DFT results

Q: What does r²SCAN+rVV10 give for a perovskite SrTiO3/BaTiO3 (111) superlattice (2 and 2 cation planes in turn, stress-free, space group Cm) (remark: not checked against measurements)?
A: The effective coordination number of Ba is 11.9, the largest displacement of Ba from its ideal site is 0.07 Å, the mean bond length of Ti is 1.955 Å, the shortest bond of Ti is 1.878 Å, the effective coordination number of Ti is 5.6 and the largest displacement of Ti from its ideal site is 0.15 Å.

Task: estimate the r²SCAN+rVV10 result for monoclinic (P21/c) HfO2 with Ba on 3.12% of the cation sites and compensating vacancies on 1.56% of the O sites (clamped to the polar phase's (111) plane at -2% biaxial strain, in its own lowest orientation, one quasi-random Hf31BaO63 cell) (remark: the monoclinic phase is strongly distorted).
Answer: effective coordination number of Ba 6.2, mean bond length of Ba 2.557 Å, effective coordination number of Hf 6.3, mean bond length of Hf 2.107 Å, effective coordination number of O 3.2 and mean bond length of O 2.111 Å

Q: What does r²SCAN+rVV10 give for barium-doped tetragonal ZrO2 (space group P42/nmc) with Ba on 3.12% of its cation sites and compensating vacancies on 1.56% of its O sites (-3% biaxial strain relative to the polar phase's (001) plane, lowest-energy orientation for this phase, one Zr31BaO63 SQS cell)?
A: The effective coordination number of Ba is 7.3, the mean bond length of Ba is 2.560 Å, the effective coordination number of Zr is 6.4, the mean bond length of Zr is 2.130 Å, the effective coordination number of O is 3.2 and the mean bond length of O is 2.132 Å.

Q: What does r²SCAN+rVV10 give for a (111) superlattice of rock-salt SrO and BaO (2 and 1 cation planes in turn, stress-free, space group P-3m1) (remark: not checked against measurements)?
A: The effective coordination number of Ba is 6, the largest displacement of Ba from its ideal site is 0.00 Å and the largest displacement of O from its ideal site is 0.13 Å.

Q: What does r²SCAN+rVV10 give for perovskite SrTiO3 with 4 Ba for Sr in 8 formula units (one quasi-random cell, (001) film at +1% biaxial strain, space group Ama2) (remark: not checked against measurements; for one orientation of the dopants)?
A: The effective coordination number of Ba is 11.9, the largest displacement of Ba from its ideal site is 0.09 Å, the mean bond length of Ti is 1.951 Å, the shortest bond of Ti is 1.858 Å, the effective coordination number of Ti is 5.5 and the largest displacement of Ti from its ideal site is 0.19 Å.

Q: What does r²SCAN+rVV10 give for tetragonal (P42/nmc) HfO2 with Ba on 6.25% of the cation sites and compensating vacancies on 3.12% of the O sites (stress-free, one quasi-random Hf30Ba2O62 cell) (remark: the tetragonal cell is distorted, and is tetragonal only on average)?
A: The effective coordination number of Ba is 7.5, the mean bond length of Ba is 2.611 Å, the effective coordination number of Hf is 6.6, the mean bond length of Hf is 2.134 Å, the effective coordination number of O is 3.3 and the mean bond length of O is 2.139 Å.

Task: estimate the r²SCAN+rVV10 result for polar orthorhombic Hf0.75Zr0.25O2 (space group 29) with cation-site Ba at 3.12% and compensating O vacancies on 1.56% of the O sublattice (stress-free, Hf23Zr8BaO63 SQS supercell, one configuration).
Answer: effective coordination number of Ba 7.0, mean bond length of Ba 2.593 Å, effective coordination number of Hf 6.7, mean bond length of Hf 2.131 Å, effective coordination number of Zr 6.5 and mean bond length of Zr 2.137 Å

Q: What does r²SCAN+rVV10 give for barium-doped tetragonal ZrO2 (space group P42/nmc) with Ba on 6.25% of its cation sites and compensating vacancies on 3.12% of its O sites (0% biaxial strain relative to the polar phase's (111) plane, lowest-energy orientation for this phase, one Zr30Ba2O62 SQS cell) (remark: the tetragonal cell is distorted, and is tetragonal only on average)?
A: The effective coordination number of Ba is 8.1, the mean bond length of Ba is 2.634 Å, the effective coordination number of Zr is 6.7, the mean bond length of Zr is 2.153 Å, the effective coordination number of O is 3.3 and the mean bond length of O is 2.157 Å.